Simulation summary

Formula & Symmetry & Case & Theory & Remark & Result \\
\hline
Si(100)-(2×1):H with one H per dimer atom & - & reaction Si-H* + Ru(cymene)(chd) → Si-Ru(chd)(cymene·H)* (Ru(cymene)(chd) = (1,3-cyclohexadiene)(p-cymene)ruthenium), slab cell with a surface area of 1.18 nm² & optB88-vdW//r2SCAN+rVV10 & r2SCAN+rVV10 missed its lab check on barriers; a higher saddle may lie on the way; a lower path may exist; crowded by its periodic images & barrier height measured from the adsorbed state 1.19 eV \\
trinickel silicide & Pm$\bar{3}$m & SESF on the (111) plane, 1/3[$\bar{1}$$\bar{1}$2] shear on each of two adjacent planes & r²SCAN & rough & expansion normal to the fault plane 0.00 Å \\